Simulation summary

gas-phase dissociative electron attachment e⁻ + Hf(iPr)Cl<sub>3</sub> → HfCl<sub>3</sub> + iPr⁻ by CCSD(T)//ωB97X-D3(BJ) (remark: not checked against measurements) => 0 K thermochemical limit for the reaction 3.27 eV
hydroxylated rutile SnO<sub>2</sub>(110) with terminal OH groups at 4.7 per nm² and bridging OH groups at 4.7 per nm², C atom (in C4H12N2Sn; bonded to 3 H and N; one of 4 alike) of the adsorbed product of the step O-H* + O-Sn(NMe2)3* → (O)2Sn(NMe2)2* + HNMe2 (earlier: Sn(NMe2)4 binds at O-H and loses NMe2 as HNMe2), coverage = 0.78/nm2 by HSE06 ΔSCF on r2SCAN+rVV10 geometries (remark: not checked against measurements; the product may have lower forms) => carbon 1s binding energy minus that of carbon bonded to 3 hydrogen atoms and one nitrogen atom in gaseous Sn(NMe2)4 0.31 eV